Computed values

beta-Si₃N₄ (space group P6₃/m), Re_Si, charge -1 by DFT-r2SCAN -> Bader charge of N (one atom 1.9 Å from the defect's centre) -2.00 e, Bader charge of N (mean over 2 atoms 2.0 Å from the defect's centre) -2.08 e, Bader charge of N (one atom 2.1 Å from the defect's centre) -2.07 e, Bader charge of N (one atom 2.5 Å from the defect's centre) -2.28 e, Bader charge of Si (one atom 2.8 Å from the defect's centre) 3.08 e, Bader charge of Si (mean over 4 atoms 3.0 Å from the defect's centre) 3.08 e
GaN, Nᵢ–B_Ga center, charge -1 by DFT-r2SCAN -> Bader charge of N (one atom 0.7 Å from the defect's centre) -1.35 e, Bader charge of N (one atom 1.8 Å from the defect's centre) -1.72 e, Bader charge of N (one atom 2.0 Å from the defect's centre) -1.15 e, Bader charge of N (mean over 2 atoms 2.1 Å from the defect's centre) -1.70 e, Bader charge of Ga (one atom 2.3 Å from the defect's centre) 1.65 e, Bader charge of Ga (mean over 2 atoms 2.9 Å from the defect's centre) 1.65 e
wurtzite AlN (space group P63mc), Ti on Al's site next to interstitial H, charge 0, atom: N with 3 Al at 1.88 to 1.91 Å and 1 Ti at 1.98 Å, 2.0 Å from the defect by DFT-r2SCAN -> Bader charge of N (ground state) -2.15 e, change in the Bader charge of N (from the perfect crystal) 0.25 e
sinoite (Si₂N₂O), V_O–F_O center, charge -1 by DFT-r2SCAN -> Bader charge of N (one atom 2.7 Å from the defect's centre) -2.29 e, Bader charge of Si (one atom 2.7 Å from the defect's centre) 2.24 e, Bader charge of N (mean over 2 atoms 3.0 Å from the defect's centre) -2.29 e, Bader charge of N (one atom 3.1 Å from the defect's centre) -2.30 e, Bader charge of Si (one atom 3.9 Å from the defect's centre) 3.12 e, Bader charge of N (one atom 4.3 Å from the defect's centre) -2.30 e
α-cristobalite SiO₂(101) slab with single (Q3) silanols at a coverage of 4.9 nm⁻², N atom (in C10H31N5Ta; bonded to H, 2 C and Ta) of reacted Ta(NMe2)5 (turned into C10H31N5Ta (with H from the slab, on O)), coverage 0.61 per nm² by r²SCAN on r²SCAN+rVV10 geometries (remark: other products may be lower) -> Bader charge of N (ground state) -1.20 e, Bader charge of N (with the core hole, counting its charge) -1.21 e, adsorbate's gain of Bader electrons with the core hole (which overstates the charge transfer) 0.06
Ru(0001)-(2×2) with 0.25 ML of O in hcp sites, N atom (in C6H18HfN3; bonded to 2 C and Hf, and to Ru of the surface) of the adsorbed product of the step Hf(NMe2)4 → Hf(NMe2)3* + NMe2*, coverage 0.99 per nm² by r²SCAN on r²SCAN+rVV10 geometries (remark: the product may have lower forms) -> Bader charge of N (ground state) -1.21 e, Bader charge of N (with the core hole, counting its charge) -1.18 e, adsorbate's gain of Bader electrons with the core hole (which overstates the charge transfer) 0.59